First-principles data

According to r2SCAN+rVV10, a film of CuPd(110) on NiSi(011) (remark: this method failed its lab check) has a work of separation of 3.62 J/m², a work of adhesion (at most twice the metal's surface energy) of 3.62 J/m² and a contact angle of 31 degrees. According to r2SCAN+rVV10, P63/mmc Sm(0001) on Fm-3m CaS(100) (remark: this method failed a lab check: work of separation) has a work of separation of 1.00 J/m². According to r2SCAN+rVV10, MgGeAs₂(110) with an Al(100) overlayer (remark: this method failed a lab check: work of separation) has a work of separation of 1.11 J/m². According to r2SCAN+rVV10, AcOBr(001) with a monoclinic Ga₂O₃(100) overlayer has a work of separation of 0.30 J/m², a shortest distance across of 2.93 Å and an interface dipole of 0.48 eV. At the r2SCAN+rVV10 level, Cmcm Pd3Te2(010) on Fm-3m Pd(100) shows a work of separation of 3.11 J/m², a shortest distance across of 2.64 Å and a contact potential of -0.25 eV. At the r2SCAN+rVV10 level, NaLuS₂(10-14) with a Bi₂SiO₅(100) overlayer shows a work of separation of 1.10 J/m², a shortest distance across of 2.11 Å and an interface dipole of -0.69 eV. According to r2SCAN+rVV10, t-ZrO₂(001) with a CuAu₃(100) overlayer (remark: this method failed a lab check: work of separation) has a work of separation of 0.92 J/m². According to r2SCAN+rVV10, P4/mmm TiAl(110) on P4/mmm SrNb4O6(001) has a work of separation of 2.38 J/m², a shortest distance across of 1.93 Å and a contact potential of 0.96 eV.